Calculated properties

## reaction RuCp2* → Ru(Cp)* + (Cp)* on Ru(0001) precovered with 7.5 NH per nm², periodic surface cell of 1.59 square nanometres
harmonic transition-state theory on optB88-vdW//rev-vdW-DF2 results
remark: the same calculation in rev-vdW-DF2 missed its lab check on clean surfaces' barriers; the barrier may be too high, as the path starts above the reactants' lowest state; DFT didn't follow the whole path; may be too fast, as any rise to the separated fragments isn't counted
log10 of the forward rate constant in s⁻¹ (200 °C): -6.6
log10 of the forward rate constant in s⁻¹ (300 °C): -3.3
log10 of the forward rate constant in s⁻¹ (400 °C): -0.9
log10 of the reaction probability per collision from the gas (300 °C, if the layer doesn't block it): -11.5

## protonation of adsorbed acac by H2O* to form Hacac* and OH* on Rh(211), Hacac: acetylacetone (enol), acac: acetylacetonate
harmonic transition-state theory on RPBE//rev-vdW-DF2 results
log10 of the forward rate constant in s⁻¹ (200 °C, per site at unit coverages): 10.2
log10 of the forward rate constant in s⁻¹ (300 °C, per site at unit coverages): 10.4
log10 of the forward rate constant in s⁻¹ (400 °C, per site at unit coverages): 10.6
log10 of the backward rate constant in s⁻¹ (300 °C, per site at unit coverages): 10.8